Computed values

thermal AB-cycle ALD of NiSi₂ (A = Ni(CO)₄, B = SiH₃N(CH₃)₂) on Si-terminated NiSi₂(111), doses: 10 Pa for 2 s then 100 Pa for 10 s, with 5 s purges; a mean-field microkinetic model on r²SCAN+rVV10//rev-vdW-DF2 (worse than guessing on published processes) (remark: this model missed its lab check; growth from the precursor alone may be false; the model has no sink for the precursor's carbon, so any that stays limits growth; no growth of NiSi2, with solid SiO2 favoured; that may be false, as this functional puts deposition too far uphill; not yet steady); net Ni atom uptake per ALD cycle at 100 °C 0.00 atoms/nm²; net Si atom uptake per ALD cycle at 100 °C 0.00 atoms/nm²
thermal ALD of NiSi on Ni/Si-terminated NiSi(111) from NiCp2, then SiH2I2, doses: 10 Pa for 2 s then 100 Pa for 10 s, with 5 s purges; a mean-field microkinetic model on optB88-vdW//rev-vdW-DF2 (worse than guessing on published processes) (remark: this model missed its lab check; the model has no sink for the precursor's carbon, so any that stays limits growth; some by-products' volatility is assumed; no growth of NiSi, with solid SiC favoured; that may be false, as this functional puts deposition too far uphill; not yet steady); net Ni atom uptake per ALD cycle at 100 °C 0.00 atoms/nm²; net Si atom uptake per ALD cycle at 100 °C 0.00 atoms/nm²; net Ni atom uptake per ALD cycle at 300 °C 0.00 atoms/nm²; net Si atom uptake per ALD cycle at 300 °C 0.00 atoms/nm²